Simulation summary

At the HSE06 hybrid DFT level, a C substitutional on O in beta-magnesium diphosphate (C2/m) (Wyckoff 2c, x = 0, y = 0, z = 0.5) shows a transition level above valence band (+2/+1) of 1.27 eV, a transition level below conduction band (+2/+1) of 6.23 eV, a transition level above valence band (+1/0) of 2.68 eV, a transition level below conduction band (+1/0) of 4.81 eV, a transition level above valence band (0/-1) of 2.83 eV and a transition level below conduction band (0/-1) of 4.66 eV.